First-principles data

formula, symmetry, method, volume [Å³/atom]
CaAuIn5 intermetallic, "P4/mmm, #123", r2SCAN, 24.9
Na2U2PuSe6 (sodium uranium plutonium selenide), "C2/m, #12", r2SCAN+rVV10, 28.4
Hf3N2, R-3c, r2SCAN, 13.8
SeTe, "P1, #1", r2SCAN+rVV10, 30.2
LaPt5Si2 (lanthanum platinum silicide), "Immm, #71", r2SCAN, 17.1
Tl2PdF4 (thallium palladium fluoride), "I4/mmm, #139", r2SCAN, 18.0
Ni7Pt5 intermetallic, "P1, #1", r2SCAN, 12.9
Zr2Zn2Ga intermetallic, "P4/mbm, #127", r2SCAN, 17.9